First-principles data

Task: estimate the PBEsol result for Y3Au4Ga2 (110) (C2/m) (8.2 Å film).
Answer: work function 3.57 eV

Task: estimate the optB88-vdW result for LaYNiCu (110) (F-43m) (4.9 Å film).
Answer: work function 2.08 eV

Q: What does r2SCAN give for AgCu5 (010) (Amm2) (5.3 Å film)?
A: The work function is 4.41 eV.

Q: What does SCAN+rVV10 give for Y3Rh2PdIn3 (10-10) (P-62m) (19.4 Å film)?
A: The work function is 3.44 eV.

Q: What does r2SCAN give for ScHfIrCu (110) (F-43m) (6.8 Å film)?
A: The work function is 3.86 eV.

Q: What does r2SCAN give for the (110) surface of CaZr4Zn5 (P4/mmm) (9.5 Å film)?
A: The work function is 3.85 eV.

Task: estimate the PBEsol result for ZrNi2Sn (110) (Fm-3m) (8.8 Å film).
Answer: work function 4.08 eV

Task: estimate the r2SCAN+SOC result for Zr3SiO (100) (Cmcm) (5.2 Å film).
Answer: work function 3.27 eV